Computed values

A surface Ti atom (bonded to 3 O, and to N of the adsorbate; 0.9 Å above the adsorbate-free surface's top heavy atom) beside the adsorbed product of the step Hf(NMe2)3* → Hf(NMe2)2* + NMe2* (earlier: Hf(NMe2)4 dissociates at its bond to NMe2) on bare anatase TiO2(101) (coverage 0.86 per nm²) was studied in PBEsol ΔSCF on r²SCAN+rVV10 geometries (remark: its lab check passed, but had no case like this; the product may have lower forms; less sure, as electrons probably drifted into a level that the hole pulls down; less sure for a transition metal in a compound), where its binding energy offset of the titanium 2p3/2 photoemission peak from the substrate's own peak equals -1.06 eV. Within r²SCAN ΔSCF on r²SCAN+rVV10 geometries, a surface Ti atom (bonded to 5 N, and to Zn of the adsorbate; 0.1 Å below the adsorbate-free surface's top heavy atom) beside the adsorbed product of the step ZnEt* → Zn* + Et* (earlier: ZnEt2 dissociates at its bond to Et) on pristine TiN(100) (coverage = 0.86/nm2) (remark: its lab check passed, but had no case like this; the product may have lower forms) is found to have a binding energy offset of the titanium 2p3/2 photoemission peak from the substrate's own peak of 0.05 eV, an initial-state Ti 2p3/2 chemical shift referenced to the substrate signal of 0.08 eV and a relaxation contribution to the Ti 2p3/2 chemical shift with respect to the substrate peak of -0.03 eV.